Simulation summary

formula; case; theory; remark; result
α-cristobalite SiO2(101) with 4.9 single silanols per nm²; "C atom (in C5H14OSbSiTe; bonded to 3 H and Si; one of 3 alike) of the adsorbed product of the step O-Sb(OEt)2* + Te(SiMe3)2 → O-Sb(OEt)(Te(SiMe3))* + SiMe3(OEt) (earlier: Sb(OEt)3 binds at O-H and loses OEt as EtOH), coverage 0.61 per nm²"; r2SCAN on r2SCAN+rVV10 geometries; the product may have lower forms; "atoms-in-molecules (AIM) charge on C in the ground state -0.69 e; highest minus lowest initial-state C 1s core-level shift (CLS) among like atoms 0.06 eV"
hydroxylated α-Al₂O₃(0001) termination with 15.3 μ-OH/nm²; "C atom (in a molecule with no bond to the surface; bonded to 3 H and Si; one of 3 alike) of intact adsorbed trimethyl(pyrrolidino)silane, adsorption density 0.73 nm⁻²"; r2SCAN on r2SCAN+rVV10 geometries; -; "atoms-in-molecules (AIM) charge on C in the ground state -0.71 e; atoms-in-molecules (AIM) charge on C with the core vacancy present and its charge counted -1.42 e; Bader electron gain ΔN of the adsorbate in response to core ionization (overestimates the transferred charge) 0.06; highest minus lowest initial-state C 1s core-level shift (CLS) among like atoms 0.14 eV"